GGA-PBEsol predicts that TiY₂CaO₆ in R3, no. 146 (remark: doubtful) has a hole mass (harmonic mean over directions) of 2.366 m_e. GGA-PBEsol predicts that AlGaInN₃ in Cm, no. 8 (remark: doubtful) has a hole mass (harmonic mean over directions) of 0.395 m_e.